- Tl3Mn2CrF9 (C2/m): r2SCAN+U electron density-of-states effective mass 0.50 mₑ, CB effective density of states at 300 K 9e+18 per cm³, energy difference from the first conduction band to the next with the same spin 0.44 eV, mh* 49 mₑ, mh* (DOS) 17 mₑ, valence-band effective DOS at 300 K 1.7e+21 per cm³
- tetragonal Be₂Cm₂GeO₇ (P4̄2₁m): r2SCAN formation energy -3.00 eV atom⁻¹
- orthorhombic Y₂Zn₂Ga (Cmmm): r2SCAN ⟨q_Bader⟩(Y) 1.52 e, ⟨q_Bader⟩(Zn) -0.88 e, ⟨q_Bader⟩(Ga) -1.28 e
- tetragonal BaPtPb₃ (I4mm): r2SCAN density of electronic states at εF 0.34 per eV per atom
- hexagonal La₃RhSn₃Ge₂ (P6̄2m): r2SCAN avg. Im ε_inter for λ from 800 to 2500 nm 34
- 1T-hafnium diselenide (P3̄m1): r2SCAN+rVV10 B/G 1.41, compressional wave velocity 3.05 km/s, transverse sound velocity 1.84 km/s, Debye velocity 2.03 km/s, Debye characteristic temperature 206 K, κL,min 0.44 W m⁻¹ K⁻¹
- tetragonal La₂RhIrP₂O₂ (P4̄m2): HSE06 calculated Eg 0.00 eV
- tetragonal CrRh₄Pt₄ (I4/mmm): r2SCAN Bader volume averaged over Cr sites 9.2 Å³, Bader volume averaged over Rh sites 13.9 Å³, Bader volume averaged over Pt sites 16.1 Å³
- orthorhombic TlCrMo₂O₈ (Pnma): r2SCAN+U electric field gradient Vzz at Tl -4.66 ×10²¹ V/m², ηQ(Tl) 0.14, electric field gradient Vzz at Cr -0.57 ×10²¹ V/m², ηQ(Cr) 0.94, magnitude of CQ(Cr) 2.08 MHz, frequency of the uppermost Cr NQR line 1.18 MHz
- monoclinic AuAsF₆ (C2/c): r2SCAN conduction-band effective mass at 7° from [101̄] 0.55 mₑ, conduction-band effective mass at 8° from [101] 0.98 mₑ, electron effective mass along b 1.1 mₑ
- orthorhombic Pd₈ZnAl₂ (Immm): r2SCAN palladium 4d density of states at the Fermi energy per eV per palladium atom 0.33, zinc 3d density of states at the Fermi energy per eV per zinc atom 0.010, aluminum 3p density of states at the Fermi energy per eV per aluminum atom 0.32
- hexagonal CaAu₂Al (P6₃/mmc): r2SCAN volume per atom 20.8 Å³ per atom
- hexagonal Zr₃Ir₂PdAl₃ (P6̄2m): r2SCAN bare plasma frequency ωpl 3.64 eV, square root of the mean-square Fermi velocity 4.65 ×10⁵ m/s, ρλ 19.0 ×10⁻¹⁶ Ω m², minimum plasma frequency 1.76 eV, plasma frequency along the direction where it is highest 5.79 eV, ρ × λ (best axis) 8.04 ×10⁻¹⁶ Ω m²
- monoclinic LaCu₂Sn₂ (C2/m): r2SCAN colour parameter L* 78, colour parameter a* -2, colour coordinate b* 3, chroma (C*ab) 4
- monoclinic SrSn₂GeBr₈ (P2/m): r2SCAN+rVV10 n(Br 4p) per atom summed over filled states 5.4, bromine 4p band centre (filled states only, valence band top at zero) -2.77 eV
- monoclinic Cs₆Au₂I₂Br (C2/m): r2SCAN+rVV10 net magnetization 0.019 T, spin polarization of the density of states at the Fermi level 16 %